DFT results

Compound  Symmetry  System  Theory  Remark  Result
orthorhombic In₄PSb₃  Pmm2, no. 25  neutral antimony vacancy defect (Vac_Sb) (site 2 of 2), 32-atom cell  HSE06  -  cell spin magnetic moment 1 Bohr magnetons; maximum spin magnetic moment on a single atom 0.042 Bohr magnetons
trigonal In₂AsSb  P3m1, no. 156  neutral indium-on-antimony antisite defect (In_Sb), under +1% of biaxial strain in the (0001) plane, 36-atom cell  revPBE  doubtful  cell spin magnetic moment 0.229 Bohr magnetons; maximum spin magnetic moment on a single atom 0.056 Bohr magnetons
Cd5STe4  Cm  neutral Cd vacancy (site 4 of 5), 30-atom cell  r2SCAN  doubtful  cell spin magnetic moment 0.216 Bohr magnetons; maximum spin magnetic moment on a single atom 0.046 Bohr magnetons
tetragonal CaGeN₂  I4̄2d, no. 122  antimony atom occupying a germanium lattice site (Sb_Ge), 1 in 8  PBEsol  -  cell spin magnetic moment 0.926 Bohr magnetons; maximum spin magnetic moment on a single atom 0.117 Bohr magnetons
GeCr₂SiSe₆  -  neutral germanium-on-chromium antisite defect (Ge_Cr) in a sheet, 30-atom cell  LDA  doubtful: the moment doesn't fit the electron count, so bands are partly filled on this k-mesh  cell spin magnetic moment 14.5 Bohr magnetons; maximum spin magnetic moment on a single atom 3.375 Bohr magnetons
monoclinic Ti₃ZrO₈  Pm, no. 6  niobium atom occupying a titanium lattice site (Nb_Ti) (site 3 of 3), 1 in 6  r2SCAN  doubtful: the moment doesn't fit the electron count, so bands are partly filled on this k-mesh  cell spin magnetic moment 0.778 Bohr magnetons; maximum spin magnetic moment on a single atom 0.162 Bohr magnetons
monoclinic Cd₆SSe₅  Cm, no. 8  neutral cadmium vacancy defect (Vac_Cd) (site 5 of 6), 24-atom cell  PBEsol+D3(BJ)  doubtful  cell spin magnetic moment 0.341 Bohr magnetons; maximum spin magnetic moment on a single atom 0.112 Bohr magnetons
cubic TiBaO₃  -  niobium atom occupying a titanium lattice site (Nb_Ti), 1 in 8  LDA  doubtful  cell spin magnetic moment 0.001 Bohr magnetons; maximum spin magnetic moment on a single atom 0.000 Bohr magnetons
monoclinic MnK₂Te₂  C2/c, no. 15  bismuth atom occupying a manganese lattice site (Bi_Mn), 1 in 6  PBE  -  cell spin magnetic moment 26 Bohr magnetons; maximum spin magnetic moment on a single atom 4.215 Bohr magnetons
rhombohedral B4C  R-3m  neutral B vacancy (next to 6 B), 60-atom cell  PBEsol  doubtful: the moment doesn't fit the electron count, so bands are partly filled on this k-mesh  cell spin magnetic moment 0.622 Bohr magnetons; maximum spin magnetic moment on a single atom 0.042 Bohr magnetons
CdZnO2  R3m  P substituting for O (next to 1 Cd and 3 Zn), 7.14% P  PBE  doubtful  cell spin magnetic moment 1.074 Bohr magnetons
Bi₂Sb₂S₃Te₃  -  phosphorus atom occupying a sulfur lattice site (P_S) (next to 3 Sb) in a sheet, 1 in 6  PBEsol  doubtful: the moment doesn't fit the electron count, so bands are partly filled on this k-mesh  cell spin magnetic moment 0.777 Bohr magnetons; maximum spin magnetic moment on a single atom 0.068 Bohr magnetons
trigonal AlInAsSb  P3m1, no. 156  tin atom occupying an arsenic lattice site (Sn_As) (next to 4 Al), 11.1% Sn  r2SCANh  doubtful: a missing or small moment may come from starting with too little spin, or none  cell spin magnetic moment 0.000 Bohr magnetons; maximum spin magnetic moment on a single atom 0.000 Bohr magnetons
W2S3Te  P3m1  neutral Cu interstitial, 24-atom cell  PBE+D3(BJ)  doubtful  cell spin magnetic moment 0.237 Bohr magnetons; maximum spin magnetic moment on a single atom 0.058 Bohr magnetons
rhombohedral NbTaLi₂O₆  R3, no. 146  neutral lithium vacancy defect (Vac_Li) (site 1 of 2), 40-atom cell  BLYP  -  cell spin magnetic moment 1 Bohr magnetons; maximum spin magnetic moment on a single atom 0.097 Bohr magnetons
BN  -  neutral nitrogen vacancy defect (Vac_N) in a sheet, under +1.6% of biaxial strain in its plane, 32-atom cell  optB88-vdW  -  cell spin magnetic moment 1 Bohr magnetons; maximum spin magnetic moment on a single atom 0.231 Bohr magnetons
tetragonal Ga₄PAs₃  I4̄2m, no. 121  neutral phosphorus vacancy defect (Vac_P), 32-atom cell  PBE+D3  doubtful  cell spin magnetic moment 0.000 Bohr magnetons; maximum spin magnetic moment on a single atom 0.000 Bohr magnetons
orthorhombic Ga₃P₂As  Imm2, no. 44  neutral gallium-on-arsenic antisite defect (Ga_As), 30-atom cell  PBEsol  doubtful  cell spin magnetic moment 0.244 Bohr magnetons; maximum spin magnetic moment on a single atom 0.036 Bohr magnetons
InGa5As6  Cm  Fe substituting for Ga (site 4 of 5), 20% Fe  PBEsol  doubtful: the moment doesn't fit the electron count, so bands are partly filled on this k-mesh  cell spin magnetic moment 3.624 Bohr magnetons; maximum spin magnetic moment on a single atom 3.023 Bohr magnetons
trigonal In₂SeS  P3̄m1, no. 164  neutral indium-on-sulfur antisite defect (In_S), under -1.5% of biaxial strain in the (0001) plane, 32-atom cell  PBE+D3(BJ)  doubtful  cell spin magnetic moment 0.121 Bohr magnetons; maximum spin magnetic moment on a single atom 0.015 Bohr magnetons
monoclinic Al₅InN₆  Cm, no. 8  magnesium atom occupying an aluminum lattice site (Mg_Al) (site 5 of 5), 1 in 15  r2SCAN  -  cell spin magnetic moment 0.997 Bohr magnetons; maximum spin magnetic moment on a single atom 0.131 Bohr magnetons
monoclinic Ta₃SbO₁₀  Pm, no. 6  nitrogen atom occupying an oxygen lattice site (N_O) (site 1 of 10), 5% N  PBE  -  cell spin magnetic moment 1 Bohr magnetons
cubic InLiCs₂Cl₆  Fm3̄m, no. 225  oxygen atom occupying a chlorine lattice site (O_Cl), 16.7% O  LAK  -  cell spin magnetic moment 1 Bohr magnetons; maximum spin magnetic moment on a single atom 0.724 Bohr magnetons
ZrGeO4  P4/nbm  neutral F interstitial, 24-atom cell  PBEsol  doubtful  cell spin magnetic moment 0.446 Bohr magnetons; maximum spin magnetic moment on a single atom 0.028 Bohr magnetons
rhombohedral MnO  R3̄m, no. 166  neutral manganese vacancy defect (Vac_Mn), 28-atom cell  r2SCAN  -  cell spin magnetic moment 3 Bohr magnetons; maximum spin magnetic moment on a single atom 4.443 Bohr magnetons
hexagonal SnC  P6₃mc, no. 186  bismuth atom occupying a tin lattice site (Bi_Sn) (site 2 of 2), 1 in 16  PBEsol  doubtful: the moment doesn't fit the electron count, so bands are partly filled on this k-mesh  cell spin magnetic moment 0.654 Bohr magnetons; maximum spin magnetic moment on a single atom 0.070 Bohr magnetons
rhombohedral AlGaAsSb  R3m, no. 160  neutral arsenic self-interstitial (Asᵢ), 28-atom cell  PBE  doubtful: the moment doesn't fit the electron count, so bands are partly filled on this k-mesh  cell spin magnetic moment 0.852 Bohr magnetons; maximum spin magnetic moment on a single atom 0.181 Bohr magnetons
rhombohedral CdCl₂  R3̄m, no. 166  neutral chlorine self-interstitial (Clᵢ), 48-atom cell  PBE+D3(BJ)  -  cell spin magnetic moment 1 Bohr magnetons; maximum spin magnetic moment on a single atom 0.414 Bohr magnetons
Bi3SbSe3Te3  -  Sn substituting for Bi (site 1 of 3) in a sheet, 1 in 6  PBE+D3  doubtful: the moment doesn't fit the electron count, so bands are partly filled on this k-mesh  cell spin magnetic moment 0.765 Bohr magnetons; maximum spin magnetic moment on a single atom 0.135 Bohr magnetons
MoSTe  -  P substituting for S in a sheet, 14.3% P  revPBE  doubtful: the moment doesn't fit the electron count, so bands are partly filled on this k-mesh  cell spin magnetic moment 0.857 Bohr magnetons; maximum spin magnetic moment on a single atom 0.293 Bohr magnetons
FeSbO4  Cmmm  neutral Fe vacancy, 24-atom cell  PBEsol  doubtful: the moment doesn't fit the electron count, so bands are partly filled on this k-mesh  cell spin magnetic moment 3.778 Bohr magnetons; maximum spin magnetic moment on a single atom 2.307 Bohr magnetons
tetragonal Cs₂ClBr  P4/mmm, no. 123  neutral bromine vacancy defect (Vac_Br), under +1.2% of biaxial strain in the (001) plane, 32-atom cell  PBE  -  cell spin magnetic moment 1 Bohr magnetons; maximum spin magnetic moment on a single atom 0.137 Bohr magnetons